Simulation summary

Task: estimate the DD-r2SCAN result for the (Fe_Ga–Be_i) defect complex in GaN (lowest-energy configuration for each charge state) (remark: not checked against measurements).
Answer: relaxation volume ΔV_rel of the 0 charge state 10.6 Å^3, slope of the defect formation energy versus biaxial strain in the (001) plane (tensile positive) for charge state 0 -223 meV/%, strain sensitivity of the defect formation energy under [100] uniaxial tensile stress, signed minimum over orientations (q = 0) -76 meV/% and dE_f/dε for uniaxial stress ∥ [100] (ε > 0 in tension, q = 0, max. over orientations) -73 meV/%

Task: estimate the r²SCAN result for F migration by the interstitial mechanism in MoC (P-6m2) (on the way F takes a site of C and pushes that atom out, at the highest saddle for diffusion in three dimensions, F next to 4 Mo and 3 C, host C displaced off the lattice sites) (remark: rough, from a coarse k-mesh).
Answer: defect relaxation volume 10.8 Å^3

Task: estimate the r²SCAN result for P diffusing interstitially in TaN (P-6m2) (P displacing N from its lattice site at rest, top saddle point for migration within (001), 3 N + 3 Ta neighbours of P) (remark: rough, from a coarse k-mesh).
Answer: defect relaxation volume 18.7 Å^3

Task: estimate the DD-r2SCAN result for a Ru_In center in InP (lowest-energy configuration for each charge state) (remark: the spin is unsure).
Answer: relaxation volume in charge state -1 with the Fermi level at the valence band maximum -15.4 Å^3, V_rel (q = -1, E_F = CBM) -29.5 Å^3, biaxial strain coefficient of the formation energy ((001) plane, tensile strain positive) in charge state -1, Fermi energy at the valence-band maximum 62 meV/%, minimum ∂E_form/∂ε over orientations, uniaxial tension along [110] with lateral relaxation, charge state -1, Fermi level at E_v 11 meV/% and upper limit over orientations of the formation energy vs. tensile strain slope, uniaxial stress along [110], charge -1, Fermi energy at the valence band edge 51 meV/%

Q: What does r²SCAN give for the (Cl_i–V_Ti) defect complex in Ti5Si3 (P6_3/mcm) (Ti vacancy at the 6g site)?
A: The relaxation volume V_rel calculated with a supercell of 192 lattice sites is 7.8 Å^3, the shortest defect–Ti distance is 2.39 Å and the distance from the Cl defect atom to the center of the vacant site is 2.12 Å.

Task: estimate the DD-r2SCAN result for the (B_Mg–Ga_Mg) defect complex in MgO (lowest-energy configuration for each charge state) (remark: not checked against measurements).
Answer: relaxation volume in charge state +2 with the Fermi level at the valence band maximum 2.1 Å^3, V_rel (q = +2, E_F = CBM) 22.9 Å^3, lower bound over defect orientations of the formation energy change per unit tensile biaxial strain in the (001) plane, charge +2, Fermi level at VBM -40 meV/%, largest (most positive) strain derivative of the formation energy among defect orientations, (001) biaxial tension, charge state +2, Fermi level at the valence band maximum -21 meV/%, minimum ∂E_form/∂ε over orientations, uniaxial tension along [110] with lateral relaxation, charge state +2, Fermi level at E_v -41 meV/% and upper limit over orientations of the formation energy vs. tensile strain slope, uniaxial stress along [110], charge +2, Fermi energy at the valence band edge 21 meV/%

Task: estimate the r²SCAN result for a S_i center in NbAl3 (I4/mmm) (lowest-energy site, S coordinated by 3 Al and 2 Nb) (remark: rough, from a coarse k-mesh).
Answer: defect relaxation volume 25.9 Å^3

Q: What does r²SCAN give for the (Mg_Hf–Sn_Hf) defect complex in monoclinic HfO2 (lowest-energy configuration for each charge state) (remark: not checked against measurements)?
A: The relaxation volume in charge state -2 with the Fermi level at the valence band maximum is 3.4 Å^3, the V_rel (q = -2, E_F = CBM) is 1.7 Å^3, the biaxial strain coefficient of the formation energy ((001) plane, tensile strain positive) in charge state -2, Fermi energy at the valence-band maximum is -18 meV/% and the slope of defect formation energy vs. tensile strain, uniaxial stress along [100], charge -2, Fermi level at the valence band edge is -92 meV/%.

Q: What does r²SCAN give for the (Au_Si–Bi_Si) defect complex in Si (lowest-energy configuration for each charge state)?
A: The relaxation volume in charge state -1 with the Fermi level at the valence band maximum is 18.9 Å^3, the V_rel (q = -1, E_F = CBM) is 21.8 Å^3, the lower bound over defect orientations of the formation energy change per unit tensile biaxial strain in the (001) plane, charge -1, Fermi level at VBM is -182 meV/%, the largest (most positive) strain derivative of the formation energy among defect orientations, (001) biaxial tension, charge state -1, Fermi level at the valence band maximum is -126 meV/%, the minimum ∂E_form/∂ε over orientations, uniaxial tension along [110] with lateral relaxation, charge state -1, Fermi level at E_v is -114 meV/% and the upper limit over orientations of the formation energy vs. tensile strain slope, uniaxial stress along [110], charge -1, Fermi energy at the valence band edge is -36 meV/%.

Q: What does r²SCAN give for vanadium substituting for B in cubic BAs (F-43m) (lowest-energy configuration for each charge state) (remark: not checked against measurements)?
A: The relaxation volume in charge state -1 with the Fermi level at the valence band maximum is 11.7 Å^3, the V_rel (q = -1, E_F = CBM) is 12.9 Å^3, the biaxial strain coefficient of the formation energy ((001) plane, tensile strain positive) in charge state -1, Fermi energy at the valence-band maximum is -159 meV/%, the minimum ∂E_form/∂ε over orientations, uniaxial tension along [110] with lateral relaxation, charge state -1, Fermi level at E_v is -83 meV/% and the upper limit over orientations of the formation energy vs. tensile strain slope, uniaxial stress along [110], charge -1, Fermi energy at the valence band edge is -73 meV/%.

Task: estimate the HSE06 result for the (Si_Hf–Si_Hf) defect complex in zircon-type HfSiO4 (lowest-energy configuration for each charge state) (remark: not checked against measurements).
Answer: relaxation volume ΔV_rel of the 0 charge state -10.0 Å^3, slope of the defect formation energy versus biaxial strain in the (001) plane (tensile positive) for charge state 0 77 meV/%, strain sensitivity of the defect formation energy under [100] uniaxial tensile stress, signed minimum over orientations (q = 0) -136 meV/% and dE_f/dε for uniaxial stress ∥ [100] (ε > 0 in tension, q = 0, max. over orientations) 209 meV/%

Q: What does r²SCAN give for an O_i center in TaB2 (P6/mmm) (energetically preferred site, O with 2 neighboring B) (remark: the real crystal is probably full of vacancies, unlike this ideal one; rough, from a coarse k-mesh)?
A: The defect relaxation volume is 13.0 Å^3.

Task: estimate the r²SCAN result for the (B_C–S_C) defect complex in 4H-SiC (lowest-energy configuration for each charge state) (remark: not checked against measurements).
Answer: relaxation volume ΔV_rel of the 0 charge state 15.2 Å^3, slope of the defect formation energy versus biaxial strain in the (001) plane (tensile positive) for charge state 0 -408 meV/%, strain sensitivity of the defect formation energy under [100] uniaxial tensile stress, signed minimum over orientations (q = 0) -167 meV/% and dE_f/dε for uniaxial stress ∥ [100] (ε > 0 in tension, q = 0, max. over orientations) -154 meV/%

Q: What does HSE06 give for Te on P's site next to interstitial H in zinc-blende GaP (F-43m) (in its lowest form at each charge) (remark: not checked against measurements)?
A: The relaxation volume ΔV_rel of the 0 charge state is 17.8 Å^3, the slope of the defect formation energy versus biaxial strain in the (001) plane (tensile positive) for charge state 0 is -111 meV/% and the ∂E_form/∂ε for [110] uniaxial loading with free lateral relaxation, tensile strain positive, charge 0 is -54 meV/%.

Q: What does r²SCAN give for S on O's site next to Zn on Ga's site in beta-Ga2O3 (C2/m) (in its lowest form at each charge) (remark: not checked against measurements)?
A: The relaxation volume in charge state -1 with the Fermi level at the valence band maximum is 13.3 Å^3, the V_rel (q = -1, E_F = CBM) is 6.1 Å^3, the biaxial strain coefficient of the formation energy ((001) plane, tensile strain positive) in charge state -1, Fermi energy at the valence-band maximum is -170 meV/% and the slope of defect formation energy vs. tensile strain, uniaxial stress along [100], charge -1, Fermi level at the valence band edge is -20 meV/%.

Task: estimate the HSE06 result for the (C_O–Mg_Si) defect complex in α-quartz SiO2 (lowest-energy configuration for each charge state) (remark: the spin is unsure; not checked against measurements).
Answer: relaxation volume ΔV_rel of the 0 charge state -11.7 Å^3

Q: What does r²SCAN give for the (Ta_Hf–H_i) defect complex in HfZrO4 (Pc) (ordered alloy, lowest-energy configuration for each charge state) (remark: not checked against measurements)?
A: The relaxation volume ΔV_rel of the 0 charge state is -0.9 Å^3, the slope of the defect formation energy versus biaxial strain in the (001) plane (tensile positive) for charge state 0 is 22 meV/% and the ∂E_form/∂ε for [100] uniaxial loading with free lateral relaxation, tensile strain positive, charge 0 is 25 meV/%.

Task: estimate the r²SCAN result for the (C_i–V_Al) defect complex in Al6Re (Cmcm) (Al vacancy at the 8g site).
Answer: relaxation volume V_rel calculated with a supercell of 224 lattice sites 3.9 Å^3, shortest defect–Re distance 1.97 Å and distance from the C defect atom to the center of the vacant site 2.03 Å

Task: estimate the r²SCAN result for a Mo_i center in theta-Al2O3 (C2/m) (most stable configuration on the diffusion path) (remark: a rival form or path lies close; not checked against measurements).
Answer: relaxation volume in charge state +2 with the Fermi level at the valence band maximum 15.7 Å^3 and V_rel (q = +2, E_F = CBM) 30.1 Å^3

Task: estimate the r²SCAN result for Ni on Zn's site in zinc-blende ZnS (F-43m) (in its lowest form at each charge) (remark: not checked against measurements).
Answer: relaxation volume ΔV_rel of the 0 charge state -2.9 Å^3, slope of the defect formation energy versus biaxial strain in the (001) plane (tensile positive) for charge state 0 12 meV/%, strain sensitivity of the defect formation energy under [110] uniaxial tensile stress, signed minimum over orientations (q = 0) -3 meV/% and dE_f/dε for uniaxial stress ∥ [110] (ε > 0 in tension, q = 0, max. over orientations) 15 meV/%

Q: What does GGA-PBEsol give for a Ge_i center in fluorite CaF2 (most stable configuration on the diffusion path) (remark: depends on the cell's size; not checked against measurements)?
A: The relaxation volume in charge state +2 with the Fermi level at the valence band maximum is 23.2 Å^3 and the V_rel (q = +2, E_F = CBM) is 44.8 Å^3.

Q: What does r²SCAN give for a Cu_i center in C-type Sc2O3 (most stable configuration on the diffusion path) (remark: a rival form or path lies close; not checked against measurements)?
A: The relaxation volume in charge state +2 with the Fermi level at the valence band maximum is 8.6 Å^3 and the V_rel (q = +2, E_F = CBM) is 11.3 Å^3.

Q: What does DD-r2SCAN give for interstitial Ta in zinc-blende GaAs (F-43m) (in its lowest form at each charge)?
A: The relaxation volume ΔV_rel of the 0 charge state is 13.2 Å^3, the slope of the defect formation energy versus biaxial strain in the (001) plane (tensile positive) for charge state 0 is -71 meV/%, the strain sensitivity of the defect formation energy under [110] uniaxial tensile stress, signed minimum over orientations (q = 0) is -50 meV/% and the dE_f/dε for uniaxial stress ∥ [110] (ε > 0 in tension, q = 0, max. over orientations) is -19 meV/%.

Q: What does r²SCAN give for Ti on Al's site next to Y on Al's site in wurtzite AlN (P63mc) (in its lowest form at each charge) (remark: not checked against measurements)?
A: The relaxation volume in charge state -1 with the Fermi level at the valence band maximum is 18.5 Å^3, the V_rel (q = -1, E_F = CBM) is 11.8 Å^3, the biaxial strain coefficient of the formation energy ((001) plane, tensile strain positive) in charge state -1, Fermi energy at the valence-band maximum is -649 meV/%, the minimum ∂E_form/∂ε over orientations, uniaxial tension along [100] with lateral relaxation, charge state -1, Fermi level at E_v is -234 meV/% and the upper limit over orientations of the formation energy vs. tensile strain slope, uniaxial stress along [100], charge -1, Fermi energy at the valence band edge is -230 meV/%.